Calculated properties

DFT-PBEsol gives NiGe in Pnma (MnP-type cell with c > a > b, [100] shear loading on (010), otherwise stress-free) (remark: not checked against measurements) an engineering shear strain at peak shear stress of 16.7 %. optB88-vdW gives MoS2 in P6_3/mmc (polytype 2H, shear plane (0001), shear direction [1-100], other σij = 0) (remark: not checked against measurements) an engineering shear strain at peak shear stress of 5.2 %.